Calculated properties

r2SCAN + Kubo-Greenwood on PBEsol geometries run on CaAl4 [No. 139], calcium atoms randomly occupying aluminum lattice sites, concentration 8% on the aluminum sublattice, 6.0 per 100 sites overall, frozen ions, orientationally averaged (remark: not checked against measurements; the lattice partly rebuilt itself on relaxing) finished: ρ_0 = 164 uOhm cm, concentration-normalised residual resistivity of the defects = 27 μΩ cm per % of sites